Calculated properties

According to r2SCAN, LuZr2As3 in P-3m1, No. 164 has a compression modulus of 111 GPa.
According to r2SCAN+rVV10, HgBe2Se3 in C2221, No. 20 has a hydrogenic donor binding energy of 23.1 meV, an effective donor Bohr radius a_D of 27.2 Å and a static relative permittivity ε_r screening a point charge of 11.5.
At the HSE06 level, TaFeRuAl in F-43m, No. 216 shows a theoretical smallest direct band-gap energy E_g,dir of 1.36 eV and a theoretical band gap including spin-orbit coupling of 1.12 eV.
At the r2SCAN level, AcPd3 in Pm-3m, No. 221 shows a formation energy of -0.8 eV atom⁻¹.
According to HSE06, ordered Sn0.2Ge0.8 in I41/a, No. 88 has a theoretical smallest direct band-gap energy E_g,dir of 0.44 eV and a theoretical band gap including spin-orbit coupling of 0.31 eV.
At the r2SCAN+rVV10 level, HgZn3Si21P3 in C2/m, No. 12 shows a mean atomic volume of 21 Å3/atom.
According to r2SCAN+rVV10, Ba2Sr2GeTe2 in I-4, No. 82 (remark: with spin-orbit coupling) has an E_hull (compound itself excluded from the hull) of 61 meV per atom.
According to r2SCAN+rVV10, MoGa6Al7Sb6As7Cl in R3, No. 146 has a compression modulus of 53 GPa.
According to DD-r2SCANH with spin-orbit coupling, Ba2Ca3Si2N6 in P-1, No. 2 has a theoretical E_gap of 3.8 eV.
At the r2SCAN level, HoMg2 in P63/mmc, No. 194 shows a mean atomic volume of 26 Å3/atom.
According to r2SCAN, Va_Nd^{×} in CaNd2Os3Si9 in Cmmm, No. 65 (remark: 4f moments left out) has a vacancy-induced change in total magnetic moment of 0.00 μB.
According to r2SCAN, the (11-21) surface plane of Th5Si4 in P6/mmm, No. 191 has a surface energy per unit area of 1.4 J m⁻².
At the r2SCAN level, LaNi3Ge3 in C2/m shows a magnetic moment per atom of 0.0 μB per atom.
At the r2SCAN level, Ti3BO in P21/c shows a mean atomic volume of 11 Å3/atom.
At the r2SCAN level, FeNi2Rh in P4/mmm shows a formation energy of -0.1 eV atom⁻¹.
According to r2SCAN, ErPt5Al2 in I4/mmm, No. 139 has a rigidity modulus of 79 GPa and a tensile modulus of 208 GPa.
At the r2SCAN level, the (011) surface plane of Cr2VBO6 in Pnma, No. 62 shows a surface energy per unit area of 1.8 J m⁻².
At the r2SCAN level, Ti2In2N in R-3m, No. 166 shows a mean atomic volume of 16 Å3/atom.
At the r2SCAN level, ScZr3C3N in R3m, No. 160 shows a volumetric mass density of 6.01 g/cm^3, an E_hull (compound itself excluded from the hull) of 69 meV per atom, a cohesive energy per atom of 7.32 eV atom⁻¹ and a density of states at the Fermi energy of 0.13 per eV per atom.
At the r2SCAN+rVV10 level, La4Ge3 in I-43d, No. 220 shows a compression modulus of 54 GPa.
At the r2SCAN level, ordered Ni4Ga0.5Al0.5 in R-3m, No. 166 shows a compression modulus of 206 GPa.
According to RPBE, the (111) surface plane of IrIn3 in P42/mnm, No. 136 has an E_ad of H using RPBE of -0.41 eV, an E_ad of S using RPBE of -0.82 eV and a difference in energy of adsorption (H minus S) at the GGA-RPBE level of 0.42 eV.
At the r2SCAN level, Ta2NbB6 in R-3m, No. 166 shows a mean atomic volume of 10 Å3/atom.
At the r2SCAN level, ZrVCu4 in F-43m, No. 216 shows a rigidity modulus of 69 GPa and a tensile modulus of 179 GPa.